At the HSE06 level, a pair made of a missing O atom and substitutional Ti on the Hf site in HfSiO4 (hafnium(IV) silicate) (space group #141) (charge -1, spin 1/2, about Cs symmetry, nucleus: O with 1 Si at 1.61 Å, 1 Ti at 2.13 Å and 1 Hf at 2.20 Å, 2.13 Å from the atom with the most spin, mean of 2 alike) (remark: the sign means little, as η is near 1) shows a ¹⁷O quadrupolar coupling constant CQ of 2.99 MHz and an EFG asymmetry parameter η of 0.92. According to G0W0@ωB97X-D3(BJ)//ωB97X-D3(BJ), gaseous C(OH)2 (name: dihydroxocarbon) has a binding energy of occupied level 1, counted from the highest, with levels of like energy grouped of 9.9 eV, a binding energy of occupied level 2, counted from the highest, with levels of like energy grouped of 13.1 eV, a binding energy of occupied level 3, counted from the highest, with levels of like energy grouped of 15.8 eV, a binding energy of occupied level 4, counted from the highest, with levels of like energy grouped of 15.8 eV, a binding energy of occupied level 5, counted from the highest, with levels of like energy grouped of 17.4 eV and a binding energy of occupied level 6, counted from the highest, with levels of like energy grouped of 18.1 eV. According to r2SCAN, Ag at the coincidence interface of Ir(111) with β-Si3N4(0001) (one solute atom per 1.60 nm², matched at 25:3 surface cells, rotated by 30°, Si3N4 strained by 3.2% and 3.2%) (remark: this method missed its lab check; an idealized interface, with no sites tried inside the Si3N4; the fracture surfaces are metastable; includes a transfer of charge that parted faces wouldn't have) has a Rice-Wang embrittlement energy per solute atom, signed negative for embrittlers and positive for cohesion enhancers, solute ending up on the Si3N4 fracture surface of 0.49 eV and a change in Griffith work of interfacial separation due to the solute, per unit area, solute on the Si3N4 free surface after cleavage of 0.05 J/m2. At the TASK level, a single oxygen vacancy near the interface between (100)-oriented orthorhombic Hf0.5Zr0.5O2 and the amorphous Al2O3 beneath it (site bonded to 2 Hf and 1 Zr, 5.8 Å on the orthorhombic Hf0.5Zr0.5O2 side of interface 2) (remark: one site in one model; the same calculation in HSE06 missed its lab check) shows an ε(+2/+1) − E_VBM (orthorhombic Hf0.5Zr0.5O2) of 3.31 eV and an ε(+1/0) − E_VBM (orthorhombic Hf0.5Zr0.5O2) of 3.76 eV. According to r²SCAN + Landauer transport, interstitial F at the Σ3 (112)[1-10] symmetric tilt grain boundary in L12 Al3Sc (1.22 at/nm² of solute) (remark: this method missed its lab check on pure metals' clean boundaries; may not be converged) has a RA_doped − RA_clean of -0.030 fΩ m², a Sharvin-corrected specific resistance of 1.75 fΩ m², an electron reflection coefficient R (mean) of 49.5 % and a Landauer–Büttiker conductance per unit area of 0.2833 ×10¹⁵ S/m². At the B3LYP-D4/C-PCM level, the first transition state in Ga2O3 etching by aqueous HF with H3O⁺, modeled as Ga-O bond breaking in the Ga(OH)2(H2O)-OGa(OH)2(H2O) cluster (3 further explicit waters, etchant at 1 mol/L, its parts already together, a path on which the metal first binds the new group; at this point: Ga-F forms) shows an imaginary-mode frequency νi (magnitude) of 99 1/cm, an incipient Ga–F bond length of 2.541 angstrom and a forming bond–leaving group bond angle of 79 degrees. According to r2SCAN, CuI (copper monoiodide) (space group #216) (tensile axis ∥ [111], all other σij = 0) (remark: on a coarse k-mesh that may miss the band edges) has a band gap at the r2SCAN maximum stress of 1.11 eV. At the r²SCAN+rVV10 level, phenol adsorbed on bare monoclinic ZrO2(-111) (molecular adsorption, coverage 0.75 nm⁻²) (remark: at best metastable, as a reacted form is lower in r2SCAN+rVV10) shows a binding energy to the surface (negative if bound) of -1.64 eV. According to r²SCAN molecular dynamics, one impact of a neutral 25 eV Ar atom on restructured clean monoclinic HfO2(001) slab (incident along the surface normal, on a trajectory passing 1.65 Å from the O atom 0.1 Å below the top and 1.17 Å from the O atom 1.7 Å below the top, substrate at 0 K) (remark: not checked against measurements; the total energy wasn't well conserved; one trajectory, not a mean) has a kinetic energy of the reflected argon atom of 2.32 eV and a percentage of initial kinetic energy retained by the reflected argon of 9.3 %. According to r²SCAN+rVV10, the reaction Sn(NH2)3* + F* → Sn vacancy + SnF(NH2)3(g) at a top Sn atom (originally bonded to 6 F) on SnF4 surface with (001) orientation (surface area of 1.65 nm² per cell) (remark: not checked against measurements) has a ΔE_des of the etch product of 5.67 eV. At the r²SCAN+rVV10 level, the reaction Si-O + CH3OH → Si-OCH3 + H-O of one molecule with one Si-O bond in organosilicate glass (SiCOH) with CH3/Si = 1 (Si22C22O33H66 model) (at one 1.63 Å Si–O bond picked for a low product, with the attacked Si bonded to 4 O, and the leaving O to 2 Si at 128° to the bond, with the molecule next to it before reaction) (remark: the glass is a bond-switching model) shows an attacked-Si Bader charge of 3.26 e, a q_Bader(leaving O) of -1.64 e, a partial charge (Bader) on the molecule's O of -1.19 e and a Bader effective charge of the H atom that undergoes transfer of 0.62 e. According to HSE06, a pair made of interstitial Li and a monovacancy in c-elemental silicon (charge +1, spin 1, about C3v symmetry, nucleus: Si with 4 Si at 2.35 to 2.39 Å, 6.68 Å from the atom with the most spin, mean of 3 alike) (remark: the isotropic part lacks core polarization) has a smallest-magnitude principal value of the ²⁹Si hyperfine tensor of 1.94 MHz, a ²⁹Si principal hyperfine coupling constant (intermediate in magnitude) of 2.19 MHz and a largest-magnitude principal value of the ²⁹Si hyperfine tensor of 5.52 MHz. According to PBEsol, a single Sn adatom at a B step (with a triangular microfacet) of Pt(111) (remark: the same calculation in r2SCAN+rVV10 missed its lab check on metal adatoms) has an energy change on adsorbing a free atom at the step's foot (negative if bound) of -5.927 eV. According to r²SCAN with semicore states, an O atom (bonded to 1 In and 2 Zn at 1.94 to 2.10 Å) in amorphous indium zinc oxide with an atomic In:Zn ratio of 1:2 (melt-quench model no. 6, without defects) (remark: such values missed their lab check; a learned potential made the glass) has a ¹⁷O quadrupole coupling constant (C_Q) of 3.56 MHz. According to DD-PBE0 on HSE06 geometries, a pair made of a missing Zn atom and substitutional S on the O site in B4 zinc monoxide (charge -1, spin 1/2, about Cs symmetry, nucleus: Zn with 3 O at 1.95 to 1.96 Å and 1 S at 2.30 Å, 2.3 Å from the atom with the most spin, mean of 2 alike) (remark: this charge is never the stable one; the isotropic part lacks core polarization) has an isotropic hyperfine coupling constant of ⁶⁷Zn of -7.45 MHz and an axial component (A∥ − A_iso)/2 of the ⁶⁷Zn hyperfine tensor of 2.24 MHz. At the r²SCAN+rVV10 on rev-vdW-DF2 geometries level, an ordered monolayer of the amine C12H27N (R-NH2 → RNH2*, R = dodecyl) on bare TiC(100) (5.36 molecules per nm², 1 per cell) (remark: not checked against measurements) shows a grafting energy per molecule from the vapour onto the ungrafted surface (favourable when negative) of -1.78 eV and a Φ_bare of 4.54 eV.